GGA-PBE run on Br2ClPSc2 (Pmmm, orthorhombic), -2% biaxial strain parallel to (010) finished: length of lattice vector a = 5.076 Å, cell length b = 5.394 Å, unit cell dimension c = 5.268 Å, ρ_calc = 3.639 g/cm3, mean nearest-neighbor separation = 2.570 Å, minimum distance from Cl to its nearest neighbors = 2.538 Å
PET-MAD-S 1.6 (machine-learned potential) run on rock salt PSn (Fm-3m, cubic), +3% [001] uniaxial strain finished: cell volume per atom = 21.8 A^3/atom
GGA-PBEsol run on cubic RbCdF3 (Pm-3m) finished: minimum optical phonon frequency ω_min at the Γ point (imaginary modes negative) = 54.97 cm⁻¹, average high-frequency dielectric constant = 2.455, static refractive index n(0) averaged over directions = 1.567, birefringence (ne − no) = 0.000
SevenNet-0 (machine-learned potential) run on Ba2O6TiZr (Fm-3m, cubic) (remark: without LO-TO splitting) finished: highest phonon wavenumber at q = 0 (without LO–TO splitting) = 756 cm⁻¹
GGA-PBEsol run on CdMgGa4O8 (F-43m), +2% biaxial strain in the (001) plane finished: cell volume per atom = 11.1 A^3/atom
LDA run on Se3Y2 (R-3m, rhombohedral) finished: minimum optical phonon frequency ω_min at the Γ point (imaginary modes negative) = 58.30 cm⁻¹
MACE-MPA-0 (machine-learned potential) run on As2MgSi (R-3m, rhombohedral), +1% biaxial strain parallel to (0001) finished: strain energy = 1.591 meV atom⁻¹, average in-plane stress (tensile positive) = 1.325 GPa
GGA-PBEsol run on γ′-Fe4C (Pm-3m) finished: electronic density of states near the Fermi level (within about 0.2 eV) = 1.016 states/eV per atom, spin polarization ratio near the Fermi energy = -73.42 %, maximum spin magnetic moment on a single atom = 3.016 μB